r²SCAN+rVV10 gives the reaction In-O + H2O → In-OH + H-O of one molecule with one In-O bond in amorphous In2O3 (at one 2.07 Å bond picked for a low transition state and for a low product, with the attacked In bonded to 5 O, and the leaving O to 3 In at angles of 90° and 143° to the bond, in the product) (remark: a learned potential made the glass; other bonds change too; the attacked bond doesn't fully break) a QTAIM charge of the attacked In center of 1.92 e, a net Bader charge on the departing O of -1.30 e, a Bader charge of the molecule-derived O of -1.31 e and a Bader charge of the transferred hydrogen of 0.62 e.